First-principles data

compound  symmetry  case  theory  remark  result
orthorhombic Ba₃Sr₄O₇  Immm  -  r²SCAN  -  average longitudinal optical (LO) phonon energy 50 meV
L12 ScAl₃  -  Al(2p3/2) photoemission peak  HSE  -  binding energy with respect to EF 72.69 eV
monoclinic Sr₂AgAuO₄  C2/m  -  r²SCAN  -  heat capacity per unit mass at constant volume and 298 K 0.314 J/(g K)
orthorhombic Na₂UTeO₇  Ama2  at 300 K  r²SCAN  -  phonon frequency below which 50% of the heat is carried for a grain size of 100 nm 53 1/cm; phonon frequency below which 90% of the heat is carried for a grain size of 100 nm 445 1/cm
CaHfSi2O7  C2  -  r²SCAN  signs depend on the cell's orientation  ionic Pockels tensor component r41^ion 1.81 pm/V; ionic Pockels tensor component r43^ion -1.52 pm/V; ionic Pockels tensor component r32^ion -0.92 pm/V; ionic Pockels tensor component r52^ion 0.38 pm/V; ionic Pockels tensor component r63^ion 0.39 pm/V; ionic Pockels tensor component r22^ion 0.19 pm/V
ZnTa2O6  P321  -  r²SCAN  -  position of the strongest Raman peak 677 1/cm; percent of the area under the Raman spectrum due to the strongest band 18; scattering efficiency per unit path length and solid angle of the strongest Raman peak 360 ×10⁻⁹ per cm per sr; spectrally integrated Raman efficiency (all bands) 2000 ×10⁻⁹ per cm per sr; isotropic average of the electronic dielectric tensor 5.19
α-MoSi2  I4/mmm  -  r²SCAN  -  Drude plasma frequency 2.3 eV; rms Fermi velocity 0.63 ×10⁶ m/s; ω_log 29 meV; root-mean-square phonon energy ħω_2 weighted by electron–phonon coupling 36 meV; Eliashberg function moment 2∫ω α²F(ω) dω 100 meV²; phonon energy at which the cumulative electron-phonon coupling λ(ω) reaches half its total 34 meV
tetragonal K₂PtH₄  P4₂/mnm  -  r²SCAN  -  rms atomic displacement of potassium per Cartesian direction at 298 K 0.160 angstrom; rms atomic displacement of platinum per Cartesian direction at 298 K 0.134 angstrom; rms atomic displacement of hydrogen per Cartesian direction at 298 K 0.206 angstrom
trigonal NiPtIrO₆  P-31c  at 300 K  r2SCAN+U  -  phonon thermal conductivity in the a direction inside one 100 nm grain 11 W/m·K; κL along b in a single 100 nm grain 11 W/m·K; lattice thermal conductivity κL of an individual 100 nm crystallite along the c axis 5.4 W/m·K
stannite-type Cu₂MgSnSe₄  -  -  r²SCAN  -  u_rms,∥c(Cu, 298 K) 0.150 angstrom; u_rms,⊥c(Cu, 298 K) 0.139 angstrom; u_rms,∥c(Mg, 298 K) 0.131 angstrom; u_rms,⊥c(Mg, 298 K) 0.119 angstrom; u_rms,∥c(Sn, 298 K) 0.103 angstrom; u_rms,⊥c(Sn, 298 K) 0.104 angstrom
Cd4BeTe5  I-4  electrons  r2SCAN+SOC  -  maximum power factor divided by relaxation time at 900 K with a Seebeck coefficient magnitude of at least 100 μV/K 6.6 ×10¹⁰ W/(m K² s)
orthorhombic SrGeSe₂  Pmc2₁  -  r2SCAN+SOC  The undoped crystal's own electrons and holes change the coefficient by 10 μV/K or more up to 10¹⁸ per cm³ at 900 K, and the second set's often at heavier doping and lower temperature too. Those values hang on the gap, and on giving electrons and holes the same relaxation time. r2SCAN usually makes a gap too narrow. HSE06 gives these bands a gap of 1.07 eV  600 K thermoelectric power (TEP) without doping -216 μV K⁻¹; 900 K thermoelectric power (TEP) without doping -195 μV K⁻¹
TbWO4Br  P-1  -  HSE  -  high-frequency dielectric constant 3.48; optical refractive index 1.86; birefringence Δn 0.097; sub-bandgap reflectance 0.091; αel 13.6 Å³ per formula unit
orthorhombic Sr₅Sn₂P₆  Pbam  -  r2SCAN+SOC  The undoped crystal's own electrons and holes change the coefficient by 10 μV/K or more up to 10¹⁸ per cm³ at 600 K and up to 10¹⁹ at 900 K, and the second set's often at heavier doping and lower temperature too. Those values, of which some even have their sign reversed, hang on the gap, and on giving electrons and holes the same relaxation time. r2SCAN usually makes a gap too narrow. HSE06 gives these bands a gap of 1.02 eV  ni(600 K) 7.3e+16 cm⁻³; ni(900 K) 1.3e+18 cm⁻³
tetragonal Ag₂GaAlO₄  I-4  -  r²SCAN  -  elastic modulus c16 -0.9 GPa
monoclinic PbCuP₂O₇  P2₁/c  at 600 K  r²SCAN  -  lattice thermal conductivity (κl) along [100] 0.69 W/m·K; lattice thermal conductivity along the b axis 1.3 W/m·K; κL along c 1.1 W/m·K
Ca2MgSbAs  Cmc21  at 300 K  r2SCAN+rVV10  -  lattice thermal conductivity (κl) along [100] 4.0 W/m·K; lattice thermal conductivity along the b axis 2.4 W/m·K; κL along c 2.8 W/m·K
SrCO3  P21/m  -  r²SCAN  -  square root of the a-axis mean-square displacement of Sr at 298 K 0.089 angstrom; b-axis RMS displacement of Sr at 298 K 0.089 angstrom; u_rms,∥c(Sr, 298 K) 0.101 angstrom; square root of the a-axis mean-square displacement of C at 298 K 0.091 angstrom; b-axis RMS displacement of C at 298 K 0.087 angstrom; u_rms,∥c(C, 298 K) 0.100 angstrom
monoclinic AgNb(PO₄)₂  C2/m  p-type conduction  r2SCAN+SOC  The holes are so heavy that they may hop rather than move in bands, which the calculation assumes  Seebeck coefficient at 600 K and a carrier concentration of 1e+18 cm⁻³ 808 μV K⁻¹; Seebeck coefficient at 600 K and a carrier concentration of 1e+19 cm⁻³ 609 μV K⁻¹; Seebeck coefficient at 600 K and a carrier concentration of 1e+20 cm⁻³ 411 μV K⁻¹; Seebeck coefficient at 600 K and a carrier concentration of 1e+21 cm⁻³ 208 μV K⁻¹
tetragonal BaCuIn₂Sn  I4mm  -  PBEsol+SOC  -  λep 0.40; proportion of the total e-ph coupling strength λ carried by the three lowest-lying branches 32 %; critical temperature for superconductivity 0.19 K; anisotropic superconducting transition temperature 0.20 K; superconducting transition temperature from the McMillan formula 0.22 K; superconducting transition temperature from the Allen–Dynes formula 0.23 K
hexagonal W₂SeS₃  P-6m2  mobile electrons  r2SCAN+SOC  The undoped crystal's own electrons and holes change the coefficient by 10 μV/K or more up to 10¹⁸ per cm³ at 900 K, and the second set's often at heavier doping and lower temperature too. Those values hang on the gap, and on giving electrons and holes the same relaxation time. r2SCAN usually makes a gap too narrow. HSE06 gives these bands a gap of 1.14 eV  Seebeck coefficient at 900 K and a carrier concentration of 1e+18 cm⁻³ -505 μV K⁻¹; Seebeck coefficient at 900 K and a carrier concentration of 1e+19 cm⁻³ -517 μV K⁻¹; Seebeck coefficient at 900 K and a carrier concentration of 1e+20 cm⁻³ -324 μV K⁻¹; Seebeck coefficient at 900 K and a carrier concentration of 1e+21 cm⁻³ -144 μV K⁻¹
monoclinic MnF₄  P2₁/c  -  r2SCAN+U+rVV10  -  heat capacity per unit mass at constant volume and 298 K 0.733 J/(g K)
tetragonal GdBi₂O₄Br  P4/mmm  -  r²SCAN  -  E_hull 0.0 meV per atom; cohesive energy Ec 4.79 eV per atom; crystallographic density Dx 8.43 g/cm3; formation energy with SOC -2.023 eV per atom
orthorhombic BaGa₂Te₄  Cccm  at 600 K  r2SCAN+rVV10  -  median vg (heat carriers, lowest-κ direction) 1.1 km s⁻¹; median relaxation time of heat-carrying phonons along the lowest-κ direction 12 ps